compound, symmetry, functional, bulk modulus K [GPa], experiment
Sr3Ni2O5, Immm, r2SCAN meta-GGA, 123, -
rhombohedral Bi, R-3m, r2SCAN meta-GGA, 29, bulk modulus = 31 GPa (polycrystal)